DFT results

Formula	Functional	Result
CH2NH adsorbed on the ScSi (010) face terminated by scandium and silicon (c axis shortest, b axis longest)	rev-vdW-DF2	d(C_ads–Sc_surf), shortest 2.23 Å; d(N_ads–Sc_surf), shortest 2.01 Å; C–H bond distance in the adsorbate 1.13 Å; C–N bond distance in the adsorbate 1.41 Å; N–H bond distance in the adsorbate 1.02 Å
adsorbed CH3CCHCCH3 on Al/Sc-terminated Al3Sc(111)	rev-vdW-DF2	d(C_ads–Sc_surf), shortest 2.34 Å; d(H_ads–Sc_surf), shortest 2.17 Å; d(C_ads–Al_surf), shortest 2.17 Å; longest C–C bond in the adsorbed species 1.53 Å